Computed values

compound	space group	functional	result	measured
Zr2RhAs	No. 38	DFT-r2SCAN	mean Bader charge on zirconium atoms 1.56 e; mean Bader charge on rhodium atoms -1.60 e; mean Bader charge on arsenic atoms -1.52 e	-
Mn5Cr3O16	No. 8	r²SCAN+U	magnetisation μ0M 1.00 T	-
CrRuRh4	No. 12	DFT-r2SCAN	unsigned quadrupole coupling constant (QCC) of Ru 26.1 MHz; highest-frequency Ru NQR line 7.83 MHz	-
NiRu3Rh2	No. 2	DFT-r2SCAN	electric field gradient Vzz at Ni -0.62 ×10²¹ V/m²; EFG asymmetry parameter η at the Ni site 0.25; unsigned quadrupole coupling constant (QCC) of Ni 2.43 MHz; highest-frequency Ni NQR line 1.23 MHz	-
Ba2Au6ZnSn	No. 12	DFT-r2SCAN	C_abs/V of a small sphere in water (400–700 nm) 28 μm²/μm³; C_abs/V of a small sphere in water (700–1350 nm) 5.1 μm²/μm³	-
BaGeS3	No. 14	r²SCAN+rVV10	G 15.3 GPa; Young's modulus (Y) 40.4 GPa; Poisson's ratio ν 0.32; calculated density 4.09 g cm⁻³; inverse volume compressibility 37.6 GPa; elastic anisotropy (universal index) 2.1	BaGeS3 (orthorhombic): density 3.8 g/cm³
Li2ThAs2	No. 164	DFT-r2SCAN	mh* (ab plane) 0.62 m_e; hole effective mass along c 1.1 m_e	-
Ti5CSb3	No. 193	DFT-r2SCAN	worst-axis ρ0λ 27.5 ×10⁻¹⁶ Ω m²	-
URh2Ge2	No. 139	DFT-r2SCAN	shortest Rh–Ge bond length 2.46 angstrom; shortest U–Ge bond length 3.19 angstrom	-
Mg3Pd2Al9	No. 71	DFT-r2SCAN	electric field gradient Vzz at Pd 3.80 ×10²¹ V/m²; EFG asymmetry parameter η at the Pd site 0.02; unsigned quadrupole coupling constant (QCC) of Pd 60.6 MHz; highest-frequency Pd NQR line 18.2 MHz	-
C22H38N2O6S2	No. 2	r²SCAN with spin–orbit coupling	r2SCAN band gap with spin-orbit coupling 3.34 eV	-
BiSc6O12	No. 148	DFT-r2SCAN	net spin magnetisation including spin-orbit coupling 1.00 μB per formula unit	-